Calculated properties

Ba3ZrTi2O9 (Pmm2), uniaxial ε_[010] = -2.4%, ε⊥ = 0; rigid-ion Morse (force field) (remark: doubtful); energy relative to the unstrained cell 7.489 meV/atom; uniaxial stress, positive in tension -7.716 GPa